monoclinic ordered W0.25Mo0.75 in P2/m, -0.75% [001] uniaxial strain
functional: DFT-PBEsol
volume: 15 Å3/atom

hexagonal Ru3Mo2Co in P-6m2, at the lattice parameters of WMo2Ru3
functional: DFT-PBEsol
net magnetic moment μ: 0.3 μ_B/atom

monoclinic GaSr2Se4 in P21/c
functional: DFT-PBEsol
wavenumber of the lowest-lying optical phonon at the Brillouin zone centre (negative if imaginary): 24.18 cm^-1

tetragonal CuN3 in I41/amd, under 8 GPa pressure
functional: rev-vdW-DF2
volume: 10 Å3/atom

In3Al4P4Bi3 in R3m
functional: DFT-r2SCAN
volume: 27 Å3/atom

monoclinic Al2Au5 in C2/c
functional: DFT-PBEsol
volume: 16 Å3/atom

MgCu2-type Ni2Sc
functional: r²SCAN+rVV10
D(E) averaged from about 0.2 eV below to about 0.2 eV above EF: 0.671 states/eV per atom

HfNi4Zn2Ge in P4/mmm
functional: DFT-PBEsol
volume: 13 Å3/atom

rhombohedral Co3Ru2Si10 in R-3m
functional: PET-OMat-S (machine-learned potential)
compression modulus: 155 GPa

tetragonal Pt5Cr in P4/mmm, biaxial ε∥ = +0.5%, (001) plane
functional: DFT-r2SCAN
remark: doubtful: the run may have ended in a false, metastable or unconverged electronic or spin state
D(E) averaged from about 0.2 eV below to about 0.2 eV above EF: 1.213 states/eV per atom
highest spin moment of any atom: 0.006 μ_B

KGdTe2 in R-3m
functional: DFT-r2SCAN
compression modulus: 29 GPa

tetragonal Ni2CeP2 in I4/mmm, biaxial ε∥ = +0.8%, (100) plane
functional: PET-OMat-S (machine-learned potential)
elastic strain energy: 1.287 meV atom⁻¹
average of the two in-plane principal stresses (tension taken as positive): 1.772 GPa

L21 Co2MnGe, biaxial ε∥ = -1.5%, (001) plane
functional: DFT (LDA)
element-resolved orbital moment for the most magnetic element: 0.018 μ_B
elastic strain energy: 4.384 meV atom⁻¹
average of the two in-plane principal stresses (tension taken as positive): -3.970 GPa

trigonal Al3PtCo2 in P3m1
functional: DFT (LDA)
net magnetic moment μ: 0.5 μ_B/atom

tetragonal ZnCd2Ge2O7 in P-421m
functional: DFT-r2SCAN
ΔHf: -1.6 eV atom⁻¹

tetragonal VRuLaSi2 in I-4m2
functional: PET-OMat-S (machine-learned potential)
remark: without LO-TO splitting
top zone-centre optical mode: 367 cm^-1

hexagonal AuSrAs in P-6m2, biaxial ε∥ = +1.2%, (0001) plane
functional: DFT-PBEsol
volume: 25 Å3/atom

tetragonal GaFeCr2N in P4/mmm, (001)-plane biaxial strain: +2.4%, cell clamped out of plane
functional: PBEsol+DMFT
largest paramagnetic-state d-shell local moment at long times: 1.185 μ_B
highest instantaneous on-site magnetic moment of the d electrons: 2.295 μ_B
m*/m_band: 2.931

rhombohedral Ga4NAs2P in R3m
functional: DFT-PBEsol
D(E) averaged from about 0.2 eV below to about 0.2 eV above EF: 0.070 states/eV per atom

trigonal BeCaPH in P3m1
functional: DFT-r2SCAN
c13: 28.87 GPa
c33: 114.5 GPa
c44: 60.77 GPa
Poisson's ratio (Hill): 0.176
aggregate compressional wave velocity VP: 7.950 km s⁻¹
vt (polycrystal): 4.987 km s⁻¹

triclinic C4H6N4O3Se2 in P-1
functional: r²SCAN+D4
ΔHf: -0.1 eV atom⁻¹

monoclinic ordered In0.8Al0.2As in Cm
functional: DFT-PBEsol
ΔHf: -0.2 eV atom⁻¹

trigonal HgSe in P3221, +1.6% [1-100] uniaxial strain
functional: DFT-r2SCAN
remark: doubtful: two programs disagree under PBEsol
electron effective mass: 0.61 mₑ
experiment: unstrained HgSe (zinc blende, F-43m): electron mass 0.03 m_e

rhombohedral Ti2W3Si2C7 in R3m, +1% [0001] uniaxial strain
functional: PET-OMat-S (machine-learned potential)
volume: 12 Å3/atom